First-principles data

r2SCAN+rVV10 gives CeOI (space group P4/nmm) an unsigned quadrupole coupling constant (QCC) of I of 69.1 MHz and a highest NQR transition frequency for I of 19.8 MHz.

r2SCAN meta-GGA gives beta-Ni4Mo an unsigned quadrupole coupling constant (QCC) of Ni of 7.15 MHz and a highest NQR transition frequency for Ni of 3.74 MHz.

r2SCAN+U gives CrMnBa2O6 (space group No. 12) an unsigned quadrupole coupling constant (QCC) of Mn of 27.2 MHz, a highest NQR transition frequency for Mn of 8.13 MHz, a Vzz(Cr) of -9.17 ×10²¹ V/m², an asymmetry parameter η of the Cr EFG tensor of 0.45, an unsigned quadrupole coupling constant (QCC) of Cr of 33.3 MHz and a highest NQR transition frequency for Cr of 17.2 MHz.

r2SCAN meta-GGA predicts that Ga2Pd2Ir (space group No. 65) has an unsigned quadrupole coupling constant (QCC) of Ga of 3.36 MHz and a highest NQR transition frequency for Ga of 1.69 MHz.